formula	space group	case	theory	remark	result
Ba2AgAuAs2	P-6m2	(11-20) surface, 4.5 Å film	DFT (PBEsol)	-	conduction band minimum below the vacuum level 2.65 eV
Co4Cu3	R-3m	-	PET-OMat-S (machine-learned potential)	-	bulk modulus 170 GPa
Ni6AlTe2	Cm	neutral Al interstitial, 36-atom cell, from the pure elements	PET-MAD-S 1.6 (machine-learned potential)	doubtful: a label or description may not fit the structure that was computed	E_form 0.29 eV
tetragonal TaNi₃	-	(100) face, slab thickness = 7.2 Å	HSE06 hybrid DFT	-	computed electronic band gap 0.00 eV
trigonal Mg₃IrCu₂	#164	neutral Cu_{Mg} (next to 5 Cu and 3 Ir), supercell of 48 atoms	r2SCAN+rVV10+SOC	-	electronic density of states near the Fermi level (within about 0.4 eV) 0.312 states/eV per atom
orthorhombic Fr₂Pd₃Te₄	#69	(110) face, slab thickness = 11.9 Å	HSE06 hybrid DFT	-	conduction band minimum below the vacuum level 3.07 eV
PdIn2	I4/mcm	-	DFT (PBEsol)	-	formation energy per atom -0.42 eV/atom
Mo8Ru	I4/mmm	(110) surface, 13.2 Å film	DFT (PBEsol)	-	surface formation energy 3.17 J/m²
tetragonal IrCoNi₂Al₄	#107	neutral Al_{Ir}, vs. pure elements, 32 atoms/cell	MACE-MPA-0 (machine-learned potential)	-	E_form 2.26 eV
monoclinic ScNiGa₄	#11	Cd_{Ga} (2-fold site), 1/16 substitution	MACE-MPA-0 (machine-learned potential)	-	substitutional energy 0.61 eV
cubic Ti₃HfCN₃	#221	neutral V_{N}, supercell of 32 atoms	BEEF-vdW	-	electronic density of states near the Fermi level (within about 0.4 eV) 0.388 states/eV per atom
monoclinic ordered In₀.₆Ga₀.₄P₀.₂As₀.₈	#8	-	r2SCAN+rVV10	doubtful: it includes the strain energy of another functional's geometry	formation energy per atom -0.38 eV/atom
RhPt5	P4/mmm	-	PET-MAD-S 1.6 (machine-learned potential)	without LO-TO splitting	top zone-centre optical mode 204 1/cm
Zr4GaGeC2	P-6m2	-	r2SCAN meta-GGA	-	lattice constant a 3.341 Å; unit-cell parameter c 13.88 Å
YZrB4	P6/mmm	(11-20) surface, 6.4 Å film	HSE06 hybrid DFT	-	computed electronic band gap 0.00 eV
cubic PuSe	#225	-	r2SCAN meta-GGA	doubtful	polycrystalline shear modulus in the Voigt-Reuss-Hill approximation 38.49 GPa; VRH-averaged elastic modulus E 95.16 GPa; elastic stiffness c11 167.7 GPa; elastic stiffness c12 6.32 GPa; elastic stiffness c44 22.27 GPa; ν (Hill average) 0.236